When bis(diethylamino)silane adsorbed on a full inhibitor layer of butanethiol (bound by BuSH → C4H9S* + ½ H2; 5.9 per nm²), less one molecule per cell, on pristine Mo(110) (A = 1.54 nm² per cell) is calculated with r²SCAN+rVV10, the shortest distance from the molecule's Si to an inhibitor's H is 2.88 Å, the height of the precursor's Si above the undisturbed layer's top heavy atom is 2.3 Å and the net Bader charge of the adsorbed molecule is 0.02 e.